DFT-LDA gives In$_4$PAs$_3$ in P3m1 a compression modulus of 62 GPa.